Compound  Space group  System  Method  Remark  Result
Zn adatom on free-standing single-layer hexagonal BN with a four-atom vacancy (one N plus its three nearest neighbours) and 6 O-substituted rim atoms  -  -  rev-vdW-DF2 on r2SCAN+rVV10 geometries  the same calculation in r2SCAN+rVV10 missed its lab check  E_ads at the most favorable site, referenced to the isolated atom, positive for binding 0.14 eV; transition-state energy relative to the isolated atom, for passage through the sheet 1.30 eV; energy at the global minimum site vs. adatom on the pristine sheet -0.02 eV; saddle-point energy for permeation through the sheet, relative to an adatom on the pristine sheet 1.42 eV
SiH3OC(CH3)(CHC(CH3)(O))* → SiH2OC(CH3)(CHC(CH3)(O))* + H* on Rh(211)  -  -  rev-vdW-DF2  not checked against measurements; a lower, chelated state may have been missed  reaction energy relative to isolated adsorbed species, without coadsorbate interactions -1.91 eV
low-density a-InGaZnO4 model with ρ = 4.75 g·cm⁻³  -  O atom (neighbours Ga at 1.88 Å (which has 4 O), In at 2.04 Å (4 O), In at 2.19 Å (4 O); 3.09 Å from the defect) at an O vacancy (charge +2; the missing O was bonded to 1 In, 1 Ga and 1 Zn; nearest metals In at 2.4 Å, Zn at 2.5 Å, Ga at 3.0 Å, Ga at 3.4 Å and Zn at 3.8 Å)  r2SCAN ΔSCF  not checked against measurements; a learned potential made the glass; includes a lasting rearrangement of the glass; without the cell's charged background, about 0.2 eV higher per unit of positive charge  O 1s core-level binding energy shift relative to the O average in the defect-free film 0.51 eV
gaseous FeOBr  -  name: bromooxoiron  ωB97M-V//ωB97X-D3(BJ)  -  spin multiplicity of the ground state 6
CF3CFBr⁻ + F dissociation channel of electron attachment to an isolated C2F5Br molecule  -  parent molecule: bromopentafluoroethane  ωB97M-V//ωB97X-D3(BJ)  not checked against measurements  thermochemical reaction threshold ΔE(0 K) 2.76 eV
Os1 Si1  No. 221  random substitution of osmium by silicon, c = 6.1/100 per lattice site, or 12% relative to Os sites only  r2SCAN on PBEsol geometries  many defects may have changed form on relaxing  DOS at E_F 0.19 states/(eV atom)
clean Si-Co-Si trilayer-terminated CoSi2(111)  -  F atom (in F3S; bonded to S; one of 3 alike) of reacted SF6 (split into F3S (on Co) and 3 × F (on Si)), coverage = 0.91/nm2  r2SCAN ΔSCF on r2SCAN+rVV10 geometries  its lab check passed, but had no case like this; other products may be lower  fluorine 1s electron binding energy below the Fermi level after calibration against a single experimental peak 686.39 eV
Al12 W1  No. 204  relaxed using the r2SCAN functional  PBEsol  -  specific Sharvin conductance, (001) plane 0.326 ×10¹⁵ S/m²; specific Sharvin conductance, (110) plane 0.339 ×10¹⁵ S/m²; specific Sharvin conductance, (111) plane 0.334 ×10¹⁵ S/m²
Ru  No. 194  1/3[-12-10](10-10) slip, ε_∥ = −2% (biaxial, in-plane, tension positive)  LDA on r2SCAN geometries  not checked against measurements  unstable stacking-fault energy, relaxed only along the normal 1131 mJ/m²
2H-stacked WSe2 (P63/mmc) in which arsenic substitutes for 1% of the selenium atoms (impurity density 3.2×10²⁰ cm⁻³)  -  non-SOC calculation, bulk layered phase, ordered array of charge-neutral dopants, undoped lattice constants from r2SCAN+rVV10  LAK on r2SCAN+rVV10 geometries  not checked against measurements  number of free holes contributed by each dopant atom 1
a-Si3N4 surface model with 4.3 NH2 sites and 4.3 NH sites per nm²  -  etch step (*N)2SiF2 + H2O(g) → (*N)SiF2(OH) + *NH (H2O breaking the Si-N back bond; once the site has reacted with 1 HF), central Si with r(Si–F) = 1.59, 1.61 Å and r(Si–N) = 1.73, 1.75 Å before reaction, scissile bond 1.73 Å, A_cell = 1.16 nm²  RPBE//r2SCAN+rVV10  not checked against measurements; its edge-sharing tetrahedra may be unusually reactive; one patch of a glass that a learned potential made; one site of one small amorphous model; the surface is metastable, as it has a lower form  reaction energy from separated reactants to product 1.23 eV
pair of neutral Zr and Hg atoms in vacuum  -  lowest state found, head-on (180° c.m. scattering), c.m. energies  scalar-relativistic MP2  not checked against measurements  distance of closest approach at 1 eV 2.333 Å; distance of closest approach at 3 eV 2.109 Å; distance of closest approach at 10 eV 1.817 Å; distance of closest approach at 30 eV 1.531 Å; distance of closest approach at 100 eV 1.228 Å
rutile SnO2  P42/mnm  Fe on Sn's site, charge -1, spin 5/2, about D2h symmetry, nucleus: Fe with 6 O at 2.04 to 2.05 Å, part of the defect and with the most spin  r2SCAN on HSE06 geometries  -  spin-up minus spin-down electron count in the atom's Voronoi cell 4.230 electrons
ZnCl2(s) → ZnCl2(g)  -  framework structure, space group I-42d, 2 formula units per primitive cell  rev-vdW-DF2  this method missed its lab check on differences between like compounds; this functional's sublimation energies depend on the pseudopotentials  sublimation energy excluding zero-point and thermal contributions 130.8 kJ/mol; molar enthalpy of sublimation at T = 298 K 127.4 kJ/mol
gas-phase reaction Fe(PF3)3 → Fe(PF3)2 + PF3  -  -  ωB97M(2)//PBE0-D3(BJ)  this method missed its lab check  bond dissociation energy at 298 K (as an enthalpy) 187.9 kJ/mol
Co1 Si1  No. 198  bound O–vacancy pair, with the vacancy on the Si site,, 1 Si and 3 Co around the oxygen atom  r2SCAN  -  O LVM energy (lowest of 3 modes, fixed host) 50 meV; second-lowest of the three local vibrational mode energies of O (host atoms fixed) 64 meV; vibrational quantum hν of O in a rigid host (stiffest of three modes) 67 meV